DFT results

monoclinic Al$_2$Ga$_4$As$_5$N [No. 6]
functional: GGA-PBEsol
ΔH$_{mix}$ relative to Ga$_2$AlN$_3$ (Pm) and Ga$_2$AlAs$_3$ (Pm): 108.0 meV/atom